Calculated properties

Calculations on As3Nb8P5 (space group No. 25) with DFT (PBEsol) yield a formation energy of -0.97 eV/atom. With hybrid DFT (HSE06), we obtain for a neutral interstitial O atom (O(i)) in tantalum silicide Ta3Si2 (space group No. 127) (30-atom simulation cell, Si-rich chemical potentials) (remark: doubtful: it includes the strain energy of another functional's geometry) an E_form of -1.23 eV. Calculations on Sb replacing Sn (Sb(Sn)) (4-fold site) in Ba-Ag-Sn-Bi compound Ba2Ag4Sn3Bi (space group No. 115) (substituted fraction x = 1/12) with mBEEF (remark: doubtful: it includes the strain energy of another functional's geometry) yield a substitution energy of -0.13 eV. With DFT (r2SCAN), we obtain for AuIrRhZn3Zr3 (space group No. 143) a DOS near E_F (about ±0.4 eV) of 0.574 states/eV per atom.